formula  space group  theory  result
HfSnGeSiO8  Imm2  PBEsol  average nearest-neighbor distance around Hf (CN = 6) 2.052 angstrom
Hf2Zr2Nb2C3N3  Pm  PBEsol  average nearest-neighbor distance around Hf (CN = 6) 2.263 angstrom; average nearest-neighbor distance around Zr (CN = 6) 2.275 angstrom
HfSi₂GeO₈  P-1  PBEsol  average nearest-neighbor distance around Hf (CN = 6) 2.038 angstrom
ZrHfTi₂O₈  P-1  PBE  average nearest-neighbor distance around Hf (CN = 6) 2.085 angstrom
Ba₂SrHf₂TiO₉  Cmmm  PBE  average nearest-neighbor distance around Hf (CN = 6) 2.094 angstrom
Hf₂TiC₃  Immm  PBEsol  average nearest-neighbor distance around Hf (CN = 6) 2.270 angstrom
HfZrPt₂Se₈  C2/m  PBE+D3(BJ)  average nearest-neighbor distance around Hf (CN = 6) 2.661 angstrom; average nearest-neighbor distance around Zr (CN = 6) 2.682 angstrom
Hf₂SiGeO₈  P-1  PBEsol  average nearest-neighbor distance around Hf (CN = 6) 2.063 angstrom
HfTa₃WC₅  Imm2  PBEsol  average nearest-neighbor distance around Hf (CN = 6) 2.254 angstrom
HfMoZrTiO₈  P2  PBEsol  average nearest-neighbor distance around Hf (CN = 6) 2.057 angstrom; average nearest-neighbor distance around Mo (CN = 6) 2.005 angstrom
ordered Hf₀.₅Zr₀.₅I₄  P2  PBE+D3(BJ)  average nearest-neighbor distance around Hf (CN = 6) 2.852 angstrom; average nearest-neighbor distance around Zr (CN = 6) 2.874 angstrom
HfSnSi₂O₈  P-1  PBE  average nearest-neighbor distance around Hf (CN = 6) 2.073 angstrom
HfZrTi₂N₄O₂  P1  PBE  average nearest-neighbor distance around Hf (CN = 6) 2.182 angstrom
HfTiV₂O₈  P1  PBEsol  average nearest-neighbor distance around Hf (CN = 6) 2.072 angstrom
HfWO₅  Cc  LDA  average nearest-neighbor distance around Hf (CN = 6) 2.083 angstrom
HfZr₂S₂Se₂Te₂  C2  r2SCAN+D3(BJ)  average nearest-neighbor distance around Hf (CN = 6) 2.701 angstrom; average nearest-neighbor distance around Zr (CN = 6) 2.718 angstrom